First-principles data

1. Tl2AgBrCl2 (space group Pnma): r²SCAN ρ_calc 6.10 g/cm³, energy relative to competing phases 11 meV/atom
2. Ti4N4IBr3 (space group P4mm): r²SCAN volume per atom 22 Å3/atom
3. AgGaOS (space group P21/c): HSE06 with spin-orbit coupling where it matters, at 300 K m*_DOS,h (HSE06) 5.70 m₀
4. TlPb2InSe4 (space group Cmmm): HSE calculated direct band gap 1.09 eV
5. Cu2ZnNiO4 (space group P2/c): r2SCAN+U ρ_calc 6.67 g/cm³, energy relative to competing phases 64 meV/atom
6. MgMnB2O5 (space group P-1): HSE phonon MFP at 50% of cumulative κ_L at 300 K from the HSE06 Boltzmann transport equation 22.9 nm, 4ph share of the total scattering rate of heat-carrying phonons at 300 K (HSE06 phonon BTE) 10.8 %
7. LiHf2S4 (space group Fd-3m): r²SCAN net spin moment 0.0 μB/atom
8. Ca2LaBiTe2 (space group P-3m1), (01-14)-oriented surface: r2SCAN+rVV10 γ_surf 0.5 J/m2
9. Cs4Cu2Cd5S8 (space group C2), temperature: 300: Boltzmann equation in PET-MAD, on a structure that the potential relaxed and DFT didn't average κ_L at 300 K (MLIP, BTE) 0.42 W m-1 K-1, κ_L along the highest-κ_L direction (BTE, MLIP, 300 K) 0.50 W m-1 K-1, min. principal κ_L (300 K, BTE, MLIP) 0.34 W m-1 K-1, max/min LTC anisotropy at 300 K (MLIP-BTE) 1.49, direction-averaged LTC in the isotopically pure limit at 300 K (MLP-based phonon BTE) 0.42 W m-1 K-1, mean ratio of phonon linewidth to phonon frequency at 300 K from the Boltzmann equation with MLIP force constants 5.82 %
10. Na3HSe (space group Pm-3m): r²SCAN elastic shear modulus 24 GPa, E-modulus 56 GPa
11. GaVO4 (space group C222_1): r²SCAN r2SCAN electronic dielectric constant 3.08
12. ordered W0.75Mo0.25 (space group Pm-3n): r2SCAN, intrinsic part, bands filled at 300 K r²SCAN intrinsic SHC for a spin current polarized along its flow direction 0 ħ/e S/cm, spin-Hall conductivity (SHC) at the r²SCAN level -1597 ħ/e S/cm